spinel cadmium chromite (Fd-3m, no. 227), Ga replacing Cd (Ga_Cd), 1 out of 4 by r2SCAN meta-GGA -> lattice constant a 8.587 Å, mean distance from the doped site to its 4 nearest neighbours 1.927 Å, change in volume per atom -1.723 %
In (P63/mmc), (0001) surface, 5.5 Å film by revPBE -> work function 3.82 eV [observed: In (phase not stated): work function 4.12 eV (polycrystal or average over low-index faces)]
Ag3AsS3 (R3c), Si substituting for As, 25% Si by PBE+D3 -> net spin moment of the cell 1 μB, largest spin moment on one atom 0.213 μB
Hf3Sb2S3(10-10) (P-62m, no. 189), film thickness 6.2 Å by r2SCAN meta-GGA -> ionization potential 3.56 eV
Li4Mg2Ag8ZnCd (P2/m, no. 10) by DFT (PBE) -> mean distance from Cd to its 8 nearest neighbours 2.872 Å, mean distance from Zn to its 8 nearest neighbours 2.745 Å
CsCl-type ScAl by r2SCAN meta-GGA -> volume 19.1 Å³ per atom
Pt2Mo-type MoNi2(1 1 0), film thickness 4.2 Å by DFT (PBEsol) -> surface energy 2.46 J/m²
InGaAlP3(11-20) (P3m1, no. 156), film thickness 8.0 Å by revPBE (remark: doubtful: it includes the strain energy of another functional's geometry) -> surface energy 0.58 J/m²
K8Ag2Au2BiSb3 (Cm) by DFT (PBE) -> volume 35.4 Å³ per atom
La4InSnGe4 (P4/m), neutral Sn-on-Ge antisite, 30-atom cell, from the pure elements by DFT (PBE) -> formation energy 0.37 eV
Ba3Zn2As4(0 1 0) (C2/m, no. 12), film thickness 9.0 Å by HSE06 hybrid DFT -> ionization potential 3.24 eV
C14 TaCo2(10-10), film thickness 8.3 Å by DFT (PBE) -> surface energy 2.78 J/m²
Ge4Se3Te (Cmc21, no. 36), sheet, 2 ML by rev-vdW-DF2 (remark: doubtful) -> electron affinity 3.78 eV
Ta2WMo (C2/m) by DFT (PBE) -> density of states within about 0.4 eV of the Fermi level 0.699 states/eV per atom
copper diselenide (CuSe2) (Pnnm, no. 58), (1 0 0) slab, film thickness 10.0 Å by DFT (PBEsol) -> work function 4.98 eV
MgHgS2 (R3m, no. 160), Ga replacing Hg (Ga_Hg), +1.5% (0001) biaxial strain ({111} of the parent cubic lattice), 1 out of 7 replaced by DFT (PBEsol) -> lattice constant a 4.158 Å, lattice constant c 19.35 Å, mean distance from the doped site to its 4 nearest neighbours 2.314 Å, change in volume per atom -0.789 %